Computed values

DFT (r2SCAN) predicts that LuPd2 (#227) has a calculated bandgap energy of 0.00 eV.

DFT (r2SCAN) predicts that CoFe4Mn3 (#139) has a ρ of 7.76 g/cc, an E_compound − E_competing phases of 158 meV per atom, a cohesive energy per atom of 4.06 eV atom⁻¹ and a DOS(E_F) of 0.48 per eV per atom.

DFT (r2SCAN) gives La3SbSe4Sr (#36) a mean atomic volume of 32.7 Å3/atom.

DFT (r2SCAN) predicts that AlIn5Nb (#63) has a mean atomic volume of 22.9 Å3/atom.

DFT (r2SCAN) predicts that the (110) surface of TaMn2Fe6 (I41/amd) has a surface energy of 2.49 J/m^2.

r2SCAN+rVV10 gives a (001)-oriented surface of NbSe6V (#6) a surface energy of 0.20 J/m^2.

r2SCAN+U predicts that Fe2MgNiO6 (#164) has a calculated bandgap energy of 0.29 eV.

DFT (r2SCAN) gives MnN4VZn3 (#215) (remark: the magnetic order is undecided) a magnetic moment per atom of 0.00 Bohr magnetons per atom.